Formula	Space group	System	Method	Result
Sr2MnO4	I4/mmm	-	PBEsol	net spin moment 0.0 μ_B/atom
ordered Sn0.5Si0.5C	P-4m2	+1% biaxial strain in the (100) plane	LDA	mean atomic volume 13 Å³ per atom